{"compound": "hexagonal ordered AlTe0.5Se0.5", "space_group": "P-6m2, No. 187", "method": "rev-vdW-DF2", "lowest optical phonon frequency at Γ (imaginary shown as negative) [cm⁻¹]": 20.63}
{"compound": "cubic PdPtFe4", "space_group": "F-43m, No. 216", "method": "MACE-MPA-0 (machine-learned potential)", "lowest optical phonon frequency at Γ (imaginary shown as negative) [cm⁻¹]": 105.4}
{"compound": "Y2AsTe", "space_group": "R-3m", "method": "PBEsol", "lowest optical phonon frequency at Γ (imaginary shown as negative) [cm⁻¹]": 123.3}
{"compound": "orthorhombic PdTl2O2", "space_group": "Immm, No. 71", "method": "PBEsol", "lowest optical phonon frequency at Γ (imaginary shown as negative) [cm⁻¹]": -47.09}
{"compound": "NbCrMo6", "space_group": "P4/mmm", "method": "PET-OMat-S (machine-learned potential)", "lowest optical phonon frequency at Γ (imaginary shown as negative) [cm⁻¹]": 140.0}
{"compound": "orthorhombic ordered Cd0.75Hg0.25S0.5Te0.5", "space_group": "Pmm2, No. 25", "method": "r2SCAN", "lowest optical phonon frequency at Γ (imaginary shown as negative) [cm⁻¹]": 15.86}
{"compound": "cubic HgBe3S4", "space_group": "P-43m, No. 215", "method": "SevenNet-0 (machine-learned potential)", "lowest optical phonon frequency at Γ (imaginary shown as negative) [cm⁻¹]": 79.43}
{"compound": "hexagonal AgZr3Hf3Sb2", "space_group": "P-62m, No. 189", "method": "PET-OMat-S (machine-learned potential)", "lowest optical phonon frequency at Γ (imaginary shown as negative) [cm⁻¹]": 82.96}
{"compound": "monoclinic CoTeI", "space_group": "P2_1/m, No. 11", "method": "rev-vdW-DF2", "lowest optical phonon frequency at Γ (imaginary shown as negative) [cm⁻¹]": 86.78}
{"compound": "triclinic C12H11Cl3CoN6", "space_group": "P-1, No. 2", "system": "at 0.5 GPa", "method": "rVV10", "lowest optical phonon frequency at Γ (imaginary shown as negative) [cm⁻¹]": 17.00}
{"compound": "monoclinic Cu2RuO2F4", "space_group": "C2/m, No. 12", "method": "SevenNet-0 (machine-learned potential)", "lowest optical phonon frequency at Γ (imaginary shown as negative) [cm⁻¹]": 60.99}
{"compound": "tetragonal GaBP2", "space_group": "P-4m2, No. 115", "method": "PBEsol+D3(BJ)", "lowest optical phonon frequency at Γ (imaginary shown as negative) [cm⁻¹]": 150.9}
{"compound": "monoclinic C4H4N6S2", "space_group": "C2/c, No. 15", "system": "at 8 GPa", "method": "r2SCAN+D3(BJ)", "lowest optical phonon frequency at Γ (imaginary shown as negative) [cm⁻¹]": 64.52}
{"compound": "orthorhombic SnPbMg2Se4", "space_group": "Pmm2, No. 25", "method": "PBEsol", "lowest optical phonon frequency at Γ (imaginary shown as negative) [cm⁻¹]": 25.68}
{"compound": "Mg2ZrCu", "space_group": "Cmcm", "method": "SevenNet-l3i5 (machine-learned potential)", "lowest optical phonon frequency at Γ (imaginary shown as negative) [cm⁻¹]": 78.04}
{"compound": "TiSSe", "system": "2D sheet, +4% uniaxial strain in its plane, at right angles to a shortest lattice vector, other dimensions held", "method": "GFN1-xTB (tight binding)", "lowest optical phonon frequency at Γ (imaginary shown as negative) [cm⁻¹]": 143.9}